Simulation summary

When an F interstitial at the Σ3 (111)[1-10] symmetric tilt grain boundary of CsCl-type NiAl (1.76 solutes per nm² of boundary) is calculated with r²SCAN (remark: not checked against measurements), the E_seg (best site, relative to the matching site in bulk NiAl, negative if bound) is -1.43 eV.